First-principles data

According to r²SCAN+rVV10, a free-standing (101) film of 6 cation layers cut from polar orthorhombic (Pmn21) HfO2 (indexed on a 3.4 × 5.1 × 3.8 Å cell, with 1 × (OH⁻ added on the positive face and H⁺ added on the negative face) per 26 Å² cell, faces named by its polarization as cut) (remark: not checked against measurements; the film left that phase as it relaxed, and what it became depends on the search) has an excess stress per surface in the direction of the 5.09 Å cell edge (positive values tensile) of 1.27 N/m, an excess stress per surface transverse to the 5.09 Å cell edge (positive values tensile) of -1.11 N/m and an excess shear stress abs(σ$_{12}$) per slab surface (axis 1 along the 5.09 Å lattice vector) of 2.80 N/m.